Sb4Te3Se3 (No. 8), Ge at the Sb position; a hydrogen-like model (on r²SCAN+rVV10's band mass) (remark: a hydrogen-like estimate); EA − E_VBM of the defect (HSE06) 0.00 eV; HSE06 trap depth of the deepest defect level, relative to the nearest band edge 0.00 eV
Sn2SrO3 (No. 54), F at the O position; the study of a defect in HSE06 (with r²SCAN+rVV10's lattice and size correction); EA − E_VBM of the defect (HSE06) 2.37 eV; HSE06 trap depth of the deepest defect level, relative to the nearest band edge 1.14 eV; dopant donor level below the CBM (HSE06) 1.14 eV